Calculated properties

The reaction GeH2(g) + H* → GeH3* (insertion in a surface bond) at a surface Si atom at a step's edge on H-terminated Si(001)-(2×1) with nonrebonded SB steps (4.73 nm² cell) was studied in transition-state theory on ωB97M-V//r2SCAN+rVV10 (remark: not checked against measurements), where its log10(rate/s⁻¹) per free site from the gas at 1 Torr, 400 °C equals 4.4, its log10(rate/s⁻¹) per free site from the gas at 1 Torr, 600 °C equals 4.0, its log10(rate/s⁻¹) per free site from the gas at 1 Torr, 800 °C equals 3.7, its log10(rate/s⁻¹) per free site from the gas at 1 Torr, 1000 °C equals 3.6, its log10 k<sub>ads</sub>→TS (k in s⁻¹) at 400 °C equals 9.8 and its log10 k<sub>ads</sub>→TS (k in s⁻¹) at 600 °C equals 10.4.